Computed values

O vacancy near the Al2O3/Ga-terminated GaAs(001) interface, 0.1 Å into the amorphous Al2O3 from interface 1, the upper cation-terminated (001) face of GaAs against Al2O3 by DFT-HSE06 (remark: one site in one model; a metastable level; includes a wider rearrangement of the stack; this method missed its lab check) → energy of the +1/0 transition level relative to the valence-band edge of GaAs 0.98 eV
gaseous MgPh2, name: diphenylmagnesium by binary-encounter-Bethe (BEB) theory on G0W0 levels//ωB97X-D3(BJ) (remark: this method missed its lab check) → maximum of the total ionization cross section σ_ion(E) for electron collisions 32.2 Å²